{"compound": "monoclinic ZrO₂", "space_group": "P2₁/c", "system": "Ga_Zr–F_O, charge +1, spin 1/2, on the O site with 3 Zr at a mean 2.09 Å, about C1 symmetry, nucleus: Zr with 7 O at 2.03 to 2.30 Å, 2.3 Å from the atom with the most spin", "method": "PBEsol on HSE06 geometries", "remark": "a lower, rearranged state exists; the isotropic part is numerically unsure by about 3 MHz; the isotropic part lacks core polarization", "isotropic hyperfine parameter a for zirconium-91 [MHz]": 5.58}